Simulation summary

| crystal | space group | theory | enthalpy of mixing ΔH$_{mix}$ from the Pbam end members Ta$_{2}$O$_{5}$ and Nb$_{2}$O$_{5}$ [meV per atom] |
|---|---|---|---|
| TaNbO$_{5}$ | Pmc2$_{1}$ | DFT (r2SCAN) | 1.417 |